Computed values

At the DFT-r2SCAN level, the (111) face of L12 Pt3Sc [Pm-3m] (4.6 Å film) shows a density of states within about 0.2 eV of the Fermi level of 1.114 states/eV per atom.